crystal; space group; system; functional; remark; result
InGaZnO4; #10; oxygen–hydrogen complex (O_i–H_i), no cation disorder, net spin moment 1 μB in charge state +2 and 0 μB in charge state +1, charge state +1 being a metastable configuration; DD-r2SCAN; "the pair isn't bound at some charges; one vibration describes it poorly; from an extrapolated curve; such barriers missed their lab check, and real ones can be far lower"; "activation barrier for capture of an electron at charge +2, Marcus model 0.38 eV; classical activation energy for hole capture at charge +1, from the CC diagram 0.05 eV; Marcus barrier for valence-band hole capture by the +1 charge state 0.03 eV"
alpha-Al2O3; -; zinc incorporated on the aluminum sublattice (Zn_Al), global-minimum configuration found for each charge state; HSE06; not checked against measurements; "minimum principal component of the elastic dipole tensor, charge state -1, Fermi level at the valence band maximum (positive for expansion) 2.8 eV; second-largest principal value of the elastic dipole tensor Pij at q = -1 with the Fermi level at the valence band edge (positive sign for expansion) 12.9 eV; elastic dipole tensor, max. principal value (q = -1, EF at VBM, > 0 for expansion) 12.9 eV"